Simulation summary

1. FeSeO4 (ferrous selenate) in Cmcm, #63: r2SCAN+U hole effective mass along a 3.9 m_0
2. MgK2HF3 in Immm, #71: r2SCAN meta-GGA hole effective mass along a 1.2 m_0, hole effective mass along b 2.2 m_0